Calculated properties

DFT-PBE run on tetragonal NbBiO4 (I-4m2), at 15 GPa finished: lattice parameter a = 3.922 angstrom, cell parameter along the c axis = 11.49 angstrom, mass density = 6.875 g/cm^3, nearest-neighbor distance averaged over all atoms = 2.002 angstrom, minimum first-shell coordination distance d_min of O = 1.962 angstrom, d_max from O to its first coordination shell = 2.162 angstrom [observed: NbBiO4 (phase not stated) at ambient pressure: density = 7.297 g/cm³ (from XRD lattice parameters)]
PBE0@PBE run on ferroelectric TaLiO3 (R3c), -1% uniaxial strain along [11-20] finished: calculated minimum direct band gap = 6.335 eV [observed: unstrained TaLiO3 (R3c): smallest direct gap = 4.9 eV (298 K)]
PBE0 run on Cu2Sc2S3Se (C2), -2% uniaxial strain along [100] finished: calculated minimum direct band gap = 3.039 eV
vdW-DF2 run on trigonal Te (P3221), -0.75% biaxial strain in the (0001) plane (remark: doubtful: it relaxed to a cell whose proportions differ from the given one's by over 8%) finished: lowest ω_opt(Γ) (< 0 if imaginary) = 71.64 cm⁻¹